{"compound": "H-terminated Si(111) (one H per surface Si atom)", "system": "band of the symmetric Si-C stretch of CH3 bonded to Si (mixed with the bend of SiH bonded to three Si; one mode per cell) at the reacting site after the step Si-H* + SiMe3(NMe2) → Si-SiMe3* + HNMe2, 1.2 nm² cell", "method": "rev-vdW-DF2", "remark": "not checked against measurements; the product may have lower forms", "infrared intensity per cell for polarization perpendicular to the surface [km/mol]": 0.6}
{"compound": "β-Si3N4(0001) with 6.0 NH2 and 6.0 NH per nm²", "system": "band of the skeletal bend at Si bonded to C, N and two O (mixed with the Si-C stretch of C bonded to two C and Si; the highest in wavenumber of 3 such; one mode per cell) at the reacting site after the step N-H* + SiPh(OMe)3 → N-SiPh(OMe)2* + MeOH, 1.5 nm² cell", "method": "DFT-PBEsol", "remark": "not checked against measurements; the product may have lower forms; rough, from few k-points", "integrated IR absorption intensity per cell, summed over both in-plane polarisations [km/mol]": 170}
{"compound": "α-cristobalite SiO2(101) surface with 4.9 single silanol groups per nm²", "system": "band of the O-H stretch of OH bonded to Hf (the 3rd highest in wavenumber of 3 such; one mode per cell) at the reacting site before the step Hf-O-H* + InMe3 → Hf-O-InMe2* + CH4 (earlier: HfCl4 binds at O-H and loses Cl as HCl, then H2O replaces the grafted group's Cl with OH, releasing HCl (three times)), 1.6 nm² cell", "method": "DFT-PBEsol", "remark": "not checked against measurements; rough, from few k-points", "integrated IR absorption intensity per cell, summed over both in-plane polarisations [km/mol]": 51}
{"compound": "amorphous InGaZnO4 with 6.9 OH/nm²", "system": "band of the bend of OH bonded to two Zn (mixed with the bend of OH bonded to Ga and In; the lower in wavenumber of 2 such; one mode per cell) at the reacting site after the step O-SiH3* + H2O → O-SiH2(OH)* + H2 (earlier: SiH3(NiPr2) binds at O-H and loses NiPr2 as HNiPr2), 1.2 nm² cell", "method": "r²SCAN+rVV10", "remark": "not checked against measurements; one small patch, and a learned potential made the glass; the product may have lower forms", "infrared intensity per cell for polarization perpendicular to the surface [km/mol]": 8.3}
{"compound": "hydroxylated α-Al2O3(0001) (15.3 bridging OH/nm²)", "system": "band of the antisymmetric C-H stretch of CH3 bonded to N (the lower in wavenumber of 2 such; 2 modes per cell) at the reacting site before the step O-H* + O-SiMe2(NMe2)* → (O)2SiMe2* + HNMe2 (earlier: SiMe2(NMe2)2 binds at O-H and loses NMe2 as HNMe2), 1.4 nm² cell", "method": "DFT-PBEsol", "remark": "not checked against measurements; rough, from few k-points", "integrated IR absorption intensity per cell, summed over both in-plane polarisations [km/mol]": 380}
{"compound": "bare Ru(0001)", "system": "band of the rock of CH2 bonded to C and three Ru (one mode per cell) at the reacting site before the step Et* → CH2=CH2* + H* (earlier: Et is adsorbed alone), 1.0 nm² cell", "method": "r²SCAN+rVV10", "remark": "not checked against measurements", "infrared intensity per cell for polarization perpendicular to the surface [km/mol]": 0.0}
{"compound": "uncovered (111) face of iridium", "system": "band of the bend of SiH bonded to Cl and two Ir (the lower in wavenumber of 2 such; one mode per cell) at the reacting site before the step SiH2Cl* → SiH2* + Cl* (earlier: SiH2Cl2 dissociates at its bond to Cl), 1.0 nm² cell", "method": "r²SCAN+rVV10", "remark": "not checked against measurements; one H had left the Si atom beforehand, which the equation doesn't show", "infrared intensity per cell for polarization perpendicular to the surface [km/mol]": 1.7}
{"compound": "amorphous HfO2 with 6.7 OH/nm²", "system": "band of the bend of OH bonded to two Hf (the highest in wavenumber of 5 such; one mode per cell) at the reacting site after the step O-H* + O-HfCl3* → (O)2HfCl2* + HCl (earlier: HfCl4 binds at O-H and loses Cl as HCl), 1.2 nm² cell", "method": "rev-vdW-DF2", "remark": "not checked against measurements; one small patch, and a learned potential made the glass; the product may have lower forms", "infrared intensity per cell for polarization perpendicular to the surface [km/mol]": 42}
{"compound": "uncovered (110) face of molybdenum", "system": "band of the skeletal bend at CH bonded to two C and two Mo (mixed with the bend of CH bonded to two C and two Mo; the higher in wavenumber of 2 such; one mode per cell) at the reacting site before the step C5H5* + H* → CpH (earlier: CpH dissociates at a bond to H), 1.1 nm² cell", "method": "r²SCAN+rVV10", "remark": "not checked against measurements", "infrared intensity per cell for polarization perpendicular to the surface [km/mol]": 0.0}
{"compound": "(10-10) surface of AlN with one OH group bonded to each outermost aluminum and one hydrogen atom to each outermost nitrogen", "system": "band of the bend of OH bonded to Al (2 modes per cell) at the reacting site after the step O-H* + HfCl4 → O-HfCl3* + HCl, 0.9 nm² cell", "method": "HSE06-D3(BJ)", "remark": "not checked against measurements; this method's intensities are noisy here, and weak ones by twofold or more; the product may have lower forms", "infrared intensity per cell for polarization perpendicular to the surface [km/mol]": 12}
{"compound": "uncovered (0001) face of cobalt", "system": "band of the Mo-O stretch of O bonded to two Co and Mo (one mode per cell) at the reacting site after the step MoO2Cl2 → MoOCl2* + O*, 0.8 nm² cell", "method": "DFT-PBEsol", "remark": "not checked against measurements; the product may have lower forms", "infrared intensity per cell for polarization perpendicular to the surface [km/mol]": 0.0}
{"compound": "hydroxylated m-ZrO2(001) with 7.5 bridging OH/nm²", "system": "band of the O-H stretch of weakly hydrogen-bonded OH bonded to two Zr (2 modes per cell) at the reacting site after the step O-H* + HfCl4 → O-HfCl3* + HCl, 1.1 nm² cell", "method": "DFT-PBEsol", "remark": "not checked against measurements; the product may have lower forms", "infrared intensity per cell for polarization perpendicular to the surface [km/mol]": 81}
{"compound": "clean, 2×1-reconstructed (001) face of germanium", "system": "band of the wag of SiH2 bonded to C and Ge (mixed with the rock of CH3 bonded to Si; Si-C stretch of CH3 bonded to Si; one mode per cell) at the reacting site after the step SiH3CH3(g) → SiH2CH3* + H* (at the two atoms of one dimer (bare Ge and bare Ge)), 2.6 nm² cell", "method": "DFT-PBEsol", "remark": "not checked against measurements; the product may have lower forms; rough, from few k-points", "integrated IR absorption intensity per cell, summed over both in-plane polarisations [km/mol]": 36}
{"compound": "zinc-blende ZnS(110) with 1 ML of H2S (one per surface Zn), one-third dissociated into SH and H", "system": "band of the wag of SH2 bonded to Zn (the lower in wavenumber of 2 such; one mode per cell) at the reacting site before the step S-H* + MoO2Cl2 → S-MoO2Cl* + HCl, 1.2 nm² cell", "method": "rev-vdW-DF2", "remark": "not checked against measurements", "infrared intensity per cell for polarization perpendicular to the surface [km/mol]": 0.7}